PBEsol gives tetragonal MnLi2SiTe4 (I-42m) (remark: doubtful) a mh* (harmonic average over directions) of 0.379 mₑ.
SevenNet-0 (machine-learned potential) predicts that tetragonal BaAl2ZrO6 (P4/mmm) has an elastic stiffness c44 of 97.94 GPa, a VRH Poisson's ratio of 0.295, a longitudinal acoustic velocity (polycrystalline average) of 7.519 km/s, a polycrystalline transverse sound velocity of 4.057 km/s and a θD from the mean sound velocity of 608.2 K.
HSE06+D3 predicts that monoclinic monosilane (SiH4) (C2/c) (at p = 8 GPa) has a unit-cell parameter a of 7.073 Å, a b-axis lattice constant of 3.658 Å, a mass density of 1.362 g/cm³, a mean nearest-neighbour distance of 1.468 Å, a shortest H nearest-neighbour distance of 1.467 Å and a maximum first-shell bond length around hydrogen of 1.470 Å.
HSE06 predicts that monoclinic Ir4PtNi (Pm) has a computed E_gap of 0.00 eV.
PET-OMAD-S (machine-learned potential) predicts that Sr2HfS4 (Pbam) has an arithmetic mean of the Voigt and Reuss shear moduli of 31.11 GPa, a VRH-averaged elastic modulus E of 79.07 GPa, a VRH Poisson's ratio of 0.271, a longitudinal acoustic velocity (polycrystalline average) of 4.564 km/s, a polycrystalline transverse sound velocity of 2.559 km/s and a θD from the mean sound velocity of 293.7 K.
r2SCAN+rVV10 gives tetragonal Hf2FePtSb2 (I-42d) (+1.2% (001) biaxial strain) a computed smallest direct gap of 1.254 eV.
LDA predicts that Mn2GeSn (P4/mmm) (remark: not the ground state; doubtful: it relaxed to a cell whose proportions differ from the given one's by over 8%; without LO-TO splitting) has a highest optical phonon frequency at Γ of 236 cm^-1.
r2SCAN predicts that SbB7P6As2 (P3m1) has an average volume per atom of 13.7 Å3/atom.
PET-OMat-S (machine-learned potential) predicts that monoclinic Na2AuBi3ZrS8 (C2/m) has a softest optical mode frequency at q = 0 (negative if unstable) of 25.89 cm^-1.
r2SCAN predicts that tetragonal ordered InP0.5As0.5 (P-4m2) has a mass density of 5.144 g/cm³, a mean nearest-neighbour distance of 2.594 Å, a unit-cell parameter a of 4.249 Å, a cell length c of 12.00 Å and an average In-site bond length (4 nearest neighbors) of 2.601 Å.
r2SCAN+rVV10 gives monoclinic PdCu6Al7 (P2/m) an average volume per atom of 13.0 Å3/atom.
r2SCAN gives hexagonal FeAl6Ge2 (P-62m) an average volume per atom of 15.8 Å3/atom.
r2SCAN+D3(BJ) gives monoclinic TiRh2Al5 (Cm) (+0.8% [001] uniaxial strain) a density of electronic states g(E) within roughly 0.2 eV on either side of the Fermi level of 0.476 states/eV per atom, a strain energy of 0.517 meV per atom and a σ (uniaxial, tension positive) of 1.372 GPa.
PET-OMAD-S (machine-learned potential) gives cubic LiTaOsSn (F-43m) an enthalpy of formation of -0.25 eV atom⁻¹.
MACE-MPA-0+D3(BJ) (machine-learned potential) predicts that trigonal BaRhO6Br (P312) has an elastic stiffness c44 of 26.57 GPa, a VRH Poisson's ratio of 0.361, a longitudinal acoustic velocity (polycrystalline average) of 4.217 km/s, a polycrystalline transverse sound velocity of 1.966 km/s and a θD from the mean sound velocity of 264.0 K.
HSE06 gives SrGdF5 (P4/mmm) a magnetic moment of 1.00 μB per atom.
PBEsol gives monoclinic Y2NiIn (P2_1/m) a density of electronic states g(E) within roughly 0.2 eV on either side of the Fermi level of 0.600 states/eV per atom.
LDA gives tetragonal Zr4TaC4 (I4/m) (remark: doubtful: it includes the strain energy of another functional's geometry) an enthalpy of formation of -0.84 eV atom⁻¹.
HSE06 gives monoclinic Zr8Ir5RhCo2 (Cm) a computed E_gap of 0.00 eV.
MS2 predicts that monoclinic ScAg3As2O8 (C2/m) (+2.4% (100) biaxial strain, out-of-plane dimension fixed) has a computed smallest direct gap of 1.290 eV.
PET-OMat-S (machine-learned potential) gives tetragonal Ba2CdPb7 (P-4m2) an average volume per atom of 36.9 Å3/atom.
PBEsol gives tetragonal BaSr4La4 (I4/mmm) (remark: without LO-TO splitting) a highest optical phonon frequency at Γ of 107 cm^-1.
PET-OMat-S (machine-learned potential) predicts that orthorhombic Co3GeSi (Cmcm) (-1.6% (001) biaxial strain) has an average volume per atom of 11.8 Å3/atom.
HSE06 predicts that tetragonal In2SSe2 (I4_1md) (at p = 2 GPa) has a unit-cell parameter a of 7.304 Å, a cell length c of 11.72 Å, a mass density of 4.457 g/cm³, a mean nearest-neighbour distance of 2.467 Å and an average In-site bond length (4 nearest neighbors) of 2.556 Å.